Simulation summary

Crystal & Space group & Case & Theory & Energy of formation [eV per atom] \\
\hline
YTi0.5Cr0.5O3 & Pnma & random alloy & r²SCAN+U & -3.40 \\
Hf$_{0.486}$Zr$_{0.514}$S$_2$ & P$\bar{3}$m1 & chemically disordered alloy & r²SCAN+rVV10 & -1.80 \\
ordered Ba$_{0.5}$Sr$_{0.5}$TiO$_3$ & P4/mmm & - & r²SCAN & -3.43 \\
LaY$_7$O$_{12}$ & C2/c & - & r²SCAN & -3.83 \\
TiTaC$_2$ & R$\bar{3}$m & - & r²SCAN & -0.90 \\
Ca$_3$Ni$_4$In$_4$ & I$\bar{4}$3m & - & r²SCAN & -0.36 \\
Mg0.5Zn0.5V2O6 & C2/m & random alloy & r²SCAN & -2.50 \\
YbAgSi & P$\bar{6}$2m & - & r²SCAN & -0.48 \\